Q: What does GGA-PBEsol give for the (11-20) surface of CaCuSb (space group P63/mmc) (8.8 Å film)?
A: The surface energy is 0.97 J/m2.

Q: What does MACE-MPA-0 (machine-learned potential) give for Ag3Sn(1 0 0) (space group Imm2, #44) (d_slab = 7.8 Å)?
A: The surface energy is 0.58 J/m2.

Task: estimate the HSE result for HfZrTi2As2(1 0 0) (space group I4mm, #107) (d_slab = 7.5 Å) (remark: doubtful: it includes the strain energy of another functional's geometry).
Answer: surface energy 2.08 J/m2

Task: estimate the PET-MAD-S 1.6 (machine-learned potential) result for ScRhPtSn(1 0 0) (space group I-4m2, #119) (d_slab = 6.3 Å).
Answer: surface energy 1.37 J/m2

Q: What does r²SCAN give for Ta3Al(0 1 0) (space group Cmcm, #63) (d_slab = 14.2 Å)?
A: The surface energy is 2.74 J/m2.

Q: What does DFT-LDA give for La2Ni4P3(1 0 0) (space group I-4m2, #119) (d_slab = 7.9 Å) (remark: doubtful: it includes the strain energy of another functional's geometry)?
A: The surface energy is 1.74 J/m2.

Task: estimate the HISS result for Nb5In(1 0 1) (space group P4/mmm, #123) (d_slab = 9.6 Å) (remark: doubtful: it includes the strain energy of another functional's geometry).
Answer: surface energy 2.35 J/m2

Task: estimate the GGA-PBEsol result for Ni5Cu(1 0 1) (space group P4/mmm, #123) (d_slab = 4.8 Å).
Answer: surface energy 2.56 J/m2

Q: What does r²SCAN give for TiGeO4(1 0 0) (space group I-4m2, #119) (d_slab = 9.3 Å)?
A: The surface energy is 1.06 J/m2.

Q: What does TM give for NaRhSe2(11-20) (space group R-3m, #166) (d_slab = 5.7 Å) (remark: doubtful: it includes the strain energy of another functional's geometry)?
A: The surface energy is 0.97 J/m2.

Task: estimate the r2SCAN+SOC result for YZr2Ga(1 1 0) (space group Cmcm, #63) (d_slab = 8.3 Å).
Answer: surface energy 1.57 J/m2

Task: estimate the SOGGA result for HfTiN(11-20) (space group P3m1, #156) (d_slab = 12.4 Å) (remark: doubtful: it includes the strain energy of another functional's geometry).
Answer: surface energy 2.52 J/m2

Task: estimate the r²SCAN result for CoPt3Ni2(1 0 0) (space group C2/m, #12) (d_slab = 12.9 Å) (remark: doubtful: it includes the strain energy of another functional's geometry).
Answer: surface energy 1.64 J/m2

Task: estimate the MACE-MPA-0 (machine-learned potential) result for the (11-20) surface of PbSnSSe (space group R3m) (4.2 Å film) (remark: doubtful: the cells may differ in a second way, such as a distortion that only some of them made, so their differences needn't come from the stated change).
Answer: surface energy 0.12 J/m2

Q: What does SevenNet-l3i5+D3(BJ) (machine-learned potential) give for KNaLaNbO5(1 0 0) (space group P4/nmm, #129) (d_slab = 5.8 Å)?
A: The surface energy is 0.97 J/m2.

Task: estimate the HSE result for TiWMoAl(1 1 0) (space group F-43m, #216) (d_slab = 6.6 Å) (remark: doubtful: it includes the strain energy of another functional's geometry).
Answer: surface energy 2.46 J/m2